DFT results

We ran r²SCANh on monoclinic RbHf6(CN2)2F21 [C2/m] and found that its calculated Eg^dir is 4.85 eV and its density ρ is 5.07 g/cm³. We ran HSE06+D3 on Cs6GaSb3 [P63/mmc] and found that its calculated Eg^dir is 0.29 eV, its density ρ is 4.93 g/cm³ and its decomposition energy (negative if stable) is 32 meV/atom. We ran HSE on BaMgSn2O6 [C2/m] and found that its calculated Eg^dir is 4.75 eV. When hexagonal aluminum fluoride (AlF3) [P6_322] is calculated with HSE, the calculated Eg^dir is 10.55 eV. Experiment gives AlF3 (R-3c) a band gap of 11.0 eV (approximate value). When PbSnS2 [Pmc21] is calculated with r²SCAN+rVV10, the calculated Eg^dir is 1.36 eV. We ran HSE on InSiTe3 [R-3] and found that its calculated Eg^dir is 1.36 eV. When orthorhombic GeSbSe [Pnna] is calculated with HSE06+D3, the calculated Eg^dir is 1.55 eV, the density ρ is 5.46 g/cm³ and the decomposition energy (negative if stable) is 54 meV/atom. When CdTa2O6 [R3] is calculated with r²SCANh, the calculated Eg^dir is 4.22 eV, the calculated E_gap with SO coupling is 4.14 eV, the density ρ is 8.20 g/cm³ and the decomposition energy (negative if stable) is 55 meV/atom.